* SrGeP2O8 in C2/m, +0.5% uniaxial strain along [010]: MACE-MPA-0+D3(BJ) (machine-learned potential) energy relative to the unstrained structure 0.201 meV atom⁻¹, uniaxial stress σ (positive in tension) 1.035 GPa
* Pd5Ta in Cmmm, (010)-plane biaxial strain: +0.8%: HSE06 atomic volume 15.2 Å^3/atom
* Cd3Hg2MgS6 in P3m1, ε_[11-20] = +0.8%, uniaxial: HSE06 average lateral strain -0.285 %
* LiPZn in F-43m, biaxially strained by -3% in the (111) plane, cell otherwise fixed: SevenNet-l3i5 (machine-learned potential) energy relative to the unstrained structure 15.75 meV atom⁻¹, average in-plane stress (tensile positive) -5.675 GPa